First-principles data

crystal	space group	method	plasma energy ħω_p [eV]	r.m.s. Fermi speed [×10⁵ m/s]	ρ0λ product [×10⁻¹⁶ Ω m²]	lowest plasma frequency ωp [eV]	largest intraband plasma frequency [eV]	product of bulk resistivity and mean free path (ρ0λ) along the optimal axis [×10⁻¹⁶ Ω m²]
La3Pt5Al6	Pmmn	r²SCAN	3.06	3.52	20.6	1.77	4.38	11.0
Sr2Pd6AuSb	No. 12	r²SCAN	3.20	4.91	24.5	2.74	3.63	20.3
TiV2Si6	No. 21	r²SCAN	3.36	4.15	20.4	3.12	3.71	18.4
Sr3Au3In8	No. 71	r²SCAN	3.60	5.93	24.1	3.29	3.90	20.8